Q: What does r2SCAN-D4/SMD//B3LYP-D4 with no outer waters give for [AsO2(H3SiO4)(OH)]⁻ + H4SiO4 = [AsO2(H3SiO4)2]⁻ + H2O (aqueous) (ligand, in any protonation state: silicate) (remark: not checked against measurements, and ωB97M-V/SMD's mean absolute error on binding constants is 9.3 log units)?
A: The log K at 25 °C is -0.7.

Task: estimate the r2SCAN+rVV10 result for the band of the bend of OH bonded to two Hf (mixed with the motion of the slab's own bonds; the higher in wavenumber of 2 such; one mode per cell) at the reacting site after the step Hf-O-H* + Hf(NMe2)4 → Hf-O-Hf(NMe2)3* + HNMe2 (earlier: HfCl4 binds at O-H and loses Cl as HCl, then H2O replaces the grafted group's Cl with OH, releasing HCl (three times)) on hydroxylated (101) face of α-cristobalite SiO2 with 4.9 OH nm⁻² present as single silanols (1.6 nm² per periodic cell) (remark: such values missed their lab check in r2SCAN+rVV10; the product may have lower forms; less sure, as it couples to atoms that were held).
Answer: band position (harmonic approximation) 680 1/cm

Q: What does optB88-vdW//rev-vdW-DF2 give for Al(CH3)3 on Cp-precovered Mo(110) (2.3 Cp/nm²) (slab cell with a surface area of 1.75 nm²) (remark: the same calculation in rev-vdW-DF2 missed its lab check on clean surfaces; an adsorbed state may be short-lived; it may split as it lands; the clean surface's cell may differ in width)?
A: The E_ads − E_ads(clean surface), positive if weaker is 0.15 eV.

Q: What does ωB97M-V/SMD//B3LYP-D4 give for OH⁻-induced Si–Si cleavage of SiH(SiH3)F-SiH3 in water (cluster model for Si) (microsolvated by 3 extra waters, 1 mol/L etchant, associative route) (remark: this method missed its lab check)?
A: The ΔG‡ component at 25 °C from the electronic energy in vacuum is -61.4 kJ mol⁻¹, the solvation contribution to the Gibbs free energy of activation (implicit solvent, 25 °C) is 33.5 kJ mol⁻¹, the zero-point component ΔE_ZPE of the Gibbs activation energy at 25 °C is 3.3 kJ mol⁻¹ and the thermal enthalpy term ΔH‡_therm of the Gibbs energy of activation at 25 °C is -2.6 kJ mol⁻¹.

Task: estimate the HSE06 ΔSCF on r2SCAN+rVV10 geometries result for a surface Zn atom (bonded to 3 O, and to F of the adsorbate; level with the adsorbate-free surface's top heavy atom) beside the adsorbed product of the step WF6 → WF5* + F* on bare wurtzite ZnO(10-10) (coverage 0.75 per nm²) (remark: its lab check passed, but had no case like this; the product may have lower forms).
Answer: Zn 2p3/2 chemical shift referenced to the substrate's own Zn 2p3/2 line 0.30 eV

Task: estimate the r2SCAN on PBEsol geometries result for amorphous Ti48Si12C40 (melt-quenched) (remark: some light atoms bonded to each other; a learned potential made the glass).
Answer: approximate Ti share of the PDOS at EF 90 %, approximate Si share of the PDOS at EF 2 % and approximate C share of the PDOS at EF 7 %

Task: estimate the harmonic transition-state theory on optB88-vdW//rev-vdW-DF2 result for the bond scission step CH2CHCH2* → CH2CHCH* + H* on the Al/Ir-terminated (110) facet of IrAl decorated with Al adatoms at 3.9 nm⁻² (slab cell with a surface area of 1.02 nm²) (remark: the same calculation in rev-vdW-DF2 missed its lab check on clean surfaces' barriers; the barrier may be too high, as the path starts above the reactants' lowest state).
Answer: base-10 logarithm of the forward reaction rate constant in s⁻¹ at 200 °C 2.2, base-10 logarithm of the forward reaction rate constant in s⁻¹ at 300 °C 4.0, base-10 logarithm of the forward reaction rate constant in s⁻¹ at 400 °C 5.3 and log10 of the site-normalized backward rate constant in s⁻¹ at unit coverages, 300 °C 0.6

Q: What does HSE06 give for the point defect Co_Ga in wurtzite GaN (charge +1, spin 5/2, about C3v symmetry, nucleus: Co with 4 N at 1.90 to 1.91 Å, part of the defect and with the most spin)?
A: The spin-up minus spin-down electron count in the atom's Voronoi cell is 3.155 electrons, the integrated s spin density inside the atomic PAW sphere is -0.009 electrons, the spin-up minus spin-down p occupation in the atom's PAW sphere is 0.131 electrons and the d-projected spin magnetization within the atom's PAW sphere is 3.006 electrons.

Q: What does HISS give for interstitial Ag in alpha-Al2O3 [R-3c] (net spin 1 μB at charge +2 and 0 μB at charge +1) (remark: the same atoms are lower as another defect; from an extrapolated curve; such barriers missed their lab check, and real ones can be far lower)?
A: The classical activation energy for hole capture at charge +1, from the CC diagram is 0.24 eV.

Task: estimate the r2SCAN+rVV10 result for a C atom (bonded to 3 H and Si; one of 3 alike) of intact adsorbed SiHMe3 on fluorinated m-HfO2(-111) at a coverage of 18.3 F atoms nm⁻² (surface coverage 0.76 nm⁻²) (remark: the surface is metastable, as it has a lower form; a bond of the surface opens).
Answer: bonded C–H distance 1.09 Å, bonded C–Si distance 1.85 Å and height z (z = 0 at the top heavy atom of the adsorbate-free surface) 1.7 Å

Task: estimate the PBEsol result for Hf/C co-substituted wurtzite Al0.67Sc0.33N (4.17% of cation sites Hf, 4.17% of anion sites C) (unstressed, one Al30Sc16Hf2C2N46 SQS, uniform polarity inversion across the flat-layer hexagonal state) (remark: the same calculation in r2SCAN+rVV10 missed its lab check; real films switch at far lower fields).
Answer: Ec,int from the path's maximum slope, forward direction 7.7 MV/cm and homogeneous-switching coercive field from the path's steepest slope, backward 6.9 MV/cm

Task: estimate the HSE06 on r2SCAN geometries result for an O atom (bonded to 2 In and 1 Zn; to 2 In and 2 Zn without the defect; 2.66 Å from the defect) at an O vacancy (charge +2; the missing O was bonded to 1 In and 4 Zn; nearest metals Zn at 2.0 Å, Zn at 2.1 Å, Zn at 2.3 Å, In at 2.4 Å and Zn at 3.0 Å) in non-crystalline In-Zn oxide of metal composition In:Zn = 1:3 (remark: such values missed their lab check; a learned potential made the glass; includes a lasting rearrangement of the glass).
Answer: NQCC C_Q for ¹⁷O -3.93 MHz